DFT results

| Crystal | Symmetry | Method | Result |
|---|---|---|---|
| NaBaNb2O6 | P4/mmm, No. 123 | r2SCAN meta-GGA | phonon-limited resistivity at 300 K along the best direction in r2SCAN, with any correction for spin-orbit coupling 15.82 μΩ cm |
| Zn2AuAlS4 | I-42m, No. 121 | HSE06 hybrid DFT | volume 20.4 Å³ per atom |
| Zn3BeTe4(102) surface | I-42m, No. 121 | r2SCAN meta-GGA | surface energy 0.34 J/m² |
| Sc2In4O9 | P-3c1, No. 165 | r²SCANh | calculated least direct gap 4.06 eV; density 6.23 g/cm³; energy above competing phases 40 meV/atom |